At the r2SCAN+rVV10 level, NaTlCaBr6 [P-31c, No. 163] shows an avg. Bader charge (Na) of 0.88 e, an avg. Bader charge (Tl) of 1.18 e, an avg. Bader charge (Ca) of 1.56 e and an avg. Bader charge (Br) of -0.60 e.

According to r²SCAN, Zr6Zn23B [Fm-3m, No. 225] has a wavelength of the dip in R(λ) of 420 nm and a reflectance at the dip of 50 %.

According to r²SCAN, Cs2Rb2P2O7 [C2/m] has a volume per atom of 19 A^3/atom.

According to r2SCAN+rVV10, Tl3Ce3ScS8 [R-3m] has a 6s-projected local density of states at the Fermi level per eV per thallium atom of 0.004, a 6p-projected local density of states at the Fermi level per eV per thallium atom of 0.007, a 5d-projected local density of states at the Fermi level per eV per cerium atom of 0.012, a 4f-projected local density of states at the Fermi level per eV per cerium atom of 4.90, a 3d-projected local density of states at the Fermi level per eV per scandium atom of 0.006 and a 3p-projected local density of states at the Fermi level per eV per sulfur atom of 0.007.